## MgLa2Hg3 [P4/mmm]
PET-OMAD-S (machine-learned potential) results
elastic stiffness coefficient c44: 26.97 GPa
Poisson's ratio (Voigt–Reuss–Hill average): 0.367
polycrystalline longitudinal elastic wave velocity vl: 2.694 km s⁻¹
S-wave velocity of the polycrystalline material: 1.233 km s⁻¹
Debye temperature ΘD from the average sound velocity: 141.0 K